DFT results

According to MACE-MPA-0 (machine-learned potential), ordered K0.5Li0.5TaO3 (space group R32) has a lowest optical phonon at the zone centre (negative if imaginary) of -181.2 cm⁻¹.
At the r²SCAN level, SnMnSe3 (space group R3) (+1% axial strain in the [0001] direction) shows a magnetic moment of 0.77 μB/atom.
According to PBEsol, a 2D sheet of TaS2 (biaxially strained in plane by +0.8%) has a density of states within about 0.2 eV of the Fermi level of 0.740 states/eV per atom, an energy relative to the unstrained cell of 2.117 meV/atom and a mean in-plane stress, positive in tension of 1.280 N/m.
At the PBE level, a 2D sheet of ordered W0.5Mo0.5Se2 (-0.75% in-plane uniaxial strain perpendicular to the shortest lattice vector) shows a calculated band gap of 1.53 eV.